Calculations on Ga3NAs2 in I-4m2 (+0.5% biaxial strain in the (001) plane) with r²SCAN0 yield a calculated band gap of 1.13 eV. Calculations on WMo in Cmmm (on the lattice of TaMo) with LAK yield a calculated band gap of 0.00 eV.